Crystal	Space group	System	Theory	Remark	Relaxation energy (charge 0, from the geometry of charge -1) [eV]	Huang Rhys factor (charge 0, from the geometry of charge -1)	Effective phonon energy (charge 0, along the 0/-1 configuration coordinate) [meV]	Relaxation energy (charge -1, from the geometry of charge 0) [eV]	Huang Rhys factor (charge -1, from the geometry of charge 0)	Effective phonon energy (charge -1, along the 0/-1 configuration coordinate) [meV]
wurtzite AlN	P63mc	Al on N's site, net spin 2 μB at charge 0 and 1 μB at charge -1	hybrid DFT (HSE06)	such values missed their lab check	0.68	13	42	0.67	13	42